Simulation summary

crystal; space group; system; method; remark; result
TiTaNb2N4; P3m1, trigonal; -; GGA-PBEsol; -; formation energy -1.4 eV/atom
SrAg4CaO4; C2, monoclinic; -; MACE-MPA-0 (machine-learned potential); -; bulk modulus 34 GPa
HfNBr; -; sheet, +1% biaxial strain in its plane; PBE0@PBE; -; ionization energy 7.2 eV
double perovskite Ca2TiSiO6; -; -; r2SCAN+D3(BJ); -; computed smallest direct gap 2.910 eV
PbCdTe2; Imma, orthorhombic; -; GGA-PBEsol; -; energy relative to the R-3m order 10.67 meV/atom
BiScSTe2; -; sheet; GGA-PBE; doubtful; ionization energy 5.9 eV
Co4B3; C2/c, monoclinic; -; PET-OMat-S (machine-learned potential); -; volume 8 Å³/atom
MoSTe; R3m; at 1 GPa; TASK; -; mean electron effective mass 0.54 m_e
WSeTe; P63mc, hexagonal; -0.75% biaxial strain in the (0001) plane; LDA; -; volume 22 Å³/atom
Zn2PI; R3m, rhombohedral; -; GGA-PBEsol; without LO-TO splitting; highest zone-center phonon frequency 352 cm-1
RuIn3; P42/mnm; +1.2% biaxial strain in the (001) plane; r²SCAN; -; "energy relative to the unstrained cell 2.870 meV/atom; mean in-plane stress, positive in tension 1.710 GPa"
TaSi2; P6422, hexagonal; on the lattice of CrSi2; GGA-PBE; -; density of states within about 0.2 eV of the Fermi level 0.370 states/eV per atom